First-principles data

## BaMgSi [Pnma]
r²SCAN shifted to the HSE06 gap results
refractive index extrapolated to infinite wavelength: 4.53
ε_inf: 20.5
RI at 589 nm: 4.07
double refraction at long wavelengths: 0.417
birefringence (λ = 589 nm): 0.518
direct absorption onset at α = 1 μm⁻¹: 0.41 eV

## olivine-type cadmium orthogermanate [Pnma]
r²SCAN shifted to the HSE06 gap results
refractive index extrapolated to infinite wavelength: 1.90
ε_inf: 3.59
RI at 589 nm: 1.94
double refraction at long wavelengths: 0.046
birefringence (λ = 589 nm): 0.046
Abbe no.: 25